DFT results

DFT-r2SCAN gives Yb3InC (Pm-3m) (remark: doubtful) a density of states within about 0.4 eV of the Fermi level of 5.313 states/eV per atom. HSEsol gives V(Ni)^{0} (site 1 of 4) in monoclinic Zr3Ni8Al (Cm, no. 8) (36-atom cell) a density of states within about 0.4 eV of the Fermi level of 0.497 states/eV per atom. DFT-PBEsol gives triclinic Mg2Sc3Ag3 (P-1, no. 2) (remark: doubtful: it relaxed to a cell whose proportions differ from the given one's by over 8%) a density of states within about 0.4 eV of the Fermi level of 0.888 states/eV per atom. DFT-HSE06 gives orthorhombic TiRh6Al5 (Cmmm, no. 65) a density of states within about 0.4 eV of the Fermi level of 0.328 states/eV per atom. r2SCAN+SOC predicts that In(Al) in hexagonal ZrNbAlC (P63mc, no. 186) (1 in 8) has a density of states within about 0.4 eV of the Fermi level of 0.336 states/eV per atom. DFT-PBEsol gives a neutral Se vacancy (site 1 of 4) in RbTi5Se8 (C2/m) (28-atom cell) (remark: doubtful: it relaxed to a cell whose proportions differ from the given one's by over 8%) a density of states within about 0.4 eV of the Fermi level of 0.773 states/eV per atom. r2SCAN+rVV10+SOC gives Sb(As)^{0} in hexagonal HfZrSbAs (P63mc, no. 186) (32-atom cell) a density of states within about 0.4 eV of the Fermi level of 0.297 states/eV per atom. DFT-PBEsol gives Pd(Ag) (next to 5 Ag and 7 Al) in monoclinic Ag4Al5 (C2/m, no. 12) (1 in 12) a density of states within about 0.4 eV of the Fermi level of 0.299 states/eV per atom. DFT-HSE06 gives GeSi2C2Sn (P63mc) (remark: doubtful) a density of states within about 0.4 eV of the Fermi level of 0.080 states/eV per atom. DFT-PBEsol gives Zr(Sb)^{0} in tetragonal ZrPd9Sb2 (P4/mmm, no. 123) (24-atom cell) a density of states within about 0.4 eV of the Fermi level of 0.379 states/eV per atom. SOGGA predicts that V(Ni)^{0} (site 2 of 2) in hexagonal TaNi6Ga (P-6m2, no. 187) (24-atom cell) has a density of states within about 0.4 eV of the Fermi level of 0.633 states/eV per atom. DFT-PBEsol predicts that Sb(As) in cubic U3As4 (I-43d, no. 220) (1 in 16) has a density of states within about 0.4 eV of the Fermi level of 2.130 states/eV per atom, a spin polarisation near the Fermi level of 75.46 %, a net spin moment of the cell of 23.73 μB and a largest spin moment on one atom of 1.762 μB.